{"formula": "gas-phase dissociative electron attachment e⁻ + BCl(OMe) → BCl + OCH3⁻", "xc": "ωB97M-V//ωB97X-D3(BJ)", "remark": "not checked against measurements", "0 K thermochemical threshold energy [eV]": 2.53}
{"formula": "bare Mo(110)", "case": "reaction AlEt3 → AlEt2* + Et* (AlEt3 = triethylaluminium) at a full inhibitor layer of aniline (bound by aniline → C6H6N* + ½ H2; 2.6 per nm²), less one molecule per cell,, 1.54 nm² cell", "xc": "optB88-vdW//r²SCAN+rVV10", "remark": "not checked against measurements; an unconfirmed saddle", "saddle-point energy relative to the isolated reactants [eV]": -1.48, "Ea from the adsorbed state [eV]": 0.40, "ΔETS, inhibited minus uninhibited surface, each at its best site [eV]": 0.59}
{"formula": "CH₂CHCCH* dissociation to CH₂CHCC* + H* on the IrAl(110) surface exposing both Al and Ir", "xc": "harmonic transition-state theory on rev-vdW-DF2", "remark": "this method missed its lab check on barriers", "log10 of the forward rate constant in s⁻¹ at 200 °C": -0.9, "log10 of the forward rate constant in s⁻¹ at 300 °C": 1.9, "log10 of the forward rate constant in s⁻¹ at 400 °C": 3.8, "log10 of the backward rate constant in site⁻¹ s⁻¹ at 300 °C and unit coverages": 5.0, "log10 γ at 300 °C, γ = reaction probability per gas-surface collision": 0.0}
{"formula": "adsorbed Ti cluster of size n = 4 on Ir(111)", "case": "unreacted with the surface", "xc": "PBEsol", "remark": "the same calculation in r2SCAN+rVV10 missed its lab check", "energy of the heaped or upright form less the flat-lying form [eV]": 3.27}
{"formula": "amorphous SiO₂ structure of typical density obtained via bond-switching moves", "case": "one Ne atom", "xc": "transition-state theory on rev-vdW-DF2 on r²SCAN+rVV10 geometries", "remark": "the same calculation in r2SCAN+rVV10 missed its lab check on average over such films; the glass is a bond-switching model; uncertain by an order of magnitude or more; this model of silica is too open, and so too permeable; in some cells the top is approximate, as no saddle converged", "dilute-gas permeability at 25 °C (log10 of the value in mol/(m s Pa), median of 5 cells)": -18.4, "dilute-gas permeability at 200 °C (log10 of the value in mol/(m s Pa), median of 5 cells)": -16.7, "dilute-gas permeability at 400 °C (log10 of the value in mol/(m s Pa), median of 5 cells)": -15.8, "dilute-gas permeability at 900 °C (log10 of the value in mol/(m s Pa), median of 5 cells)": -14.8}
{"formula": "two-atom system of uncharged Ne and P in free space", "case": "lowest electronic state found, head-on collision, by centre-of-mass energy", "xc": "scalar-relativistic LDA", "remark": "not checked against measurements", "minimum interatomic separation R_min in a collision at 1 eV [Å]": 2.045, "minimum interatomic separation R_min in a collision at 3 eV [Å]": 1.641, "minimum interatomic separation R_min in a collision at 10 eV [Å]": 1.258, "minimum interatomic separation R_min in a collision at 30 eV [Å]": 1.005, "minimum interatomic separation R_min in a collision at 100 eV [Å]": 0.770, "minimum interatomic separation R_min in a collision at 300 eV [Å]": 0.569}
{"formula": "diamond cubic Si", "case": "Sn-N pair (Sn_Si–Nᵢ), in its lowest form at each charge", "xc": "HSE06", "trace of the relaxation volume tensor for q = -1, EF at the VBM [Å3]": 13.4, "relaxation volume at charge -1, Fermi level at the bottom of the conduction band [Å3]": 16.2, "biaxial strain coefficient of the defect formation energy ((001) plane, tensile positive), lowest value over all orientations, charge state -1, Fermi energy at the valence-band edge [meV/%]": -196, "maximum dE_f/dε over defect orientations for biaxial tensile strain in the (001) plane, q = -1, EF at the VBM [meV/%]": 83, "strain derivative of the defect formation energy for uniaxial stress along [110] (tensile strain positive), charge state -1, EF at the VBM, minimum over defect orientations [meV/%]": -119, "max. dE_f/dε over orientations (uniaxial stress ∥ [110], tensile ε > 0, q = -1, EF = E_VBM) [meV/%]": 101}
{"formula": "m-HfO₂ (1̄11) slab in vacuum (P21/c, 5 cation layers)", "case": "with 2 × (O replaced by NH) on each face per 44 Å² cell", "xc": "r²SCAN+rVV10", "remark": "not checked against measurements", "layer-resolved ECoN averaged over both slab faces, cation layer 1 from the surface": 6.0, "layer-resolved ECoN averaged over both slab faces, cation layer 2 from the surface": 6.8, "layer-resolved ECoN averaged over both slab faces, cation layer 3 from the surface": 6.7}